First-principles data

Sc2HfNiCu2Al3 [Amm2, orthorhombic]
functional: r²SCAN
V/N: 16.1 Å^3/atom

Si3Ge4 [C2/m, monoclinic]
functional: r²SCAN
V/N: 21.5 Å^3/atom

Ca3Zn2Si4 [C2/m, monoclinic]
functional: r²SCAN
V/N: 20.9 Å^3/atom

Co3Si4 [C2/m]
functional: SevenNet-0 (machine-learned potential)
V/N: 12.7 Å^3/atom

Ca2LaInSe4 [P2/m, monoclinic]
functional: r2SCAN0
V/N: 28.5 Å^3/atom

Cd10S2Te3Se5 [Pm, monoclinic]
functional: Stillinger-Weber (force field)
V/N: 28.9 Å^3/atom

ZrPdIn2 [Cmcm, orthorhombic]
functional: PBEsol
V/N: 19.8 Å^3/atom

Sn3Sb2Se6 [P-31m, trigonal]
functional: r²SCAN
V/N: 29.0 Å^3/atom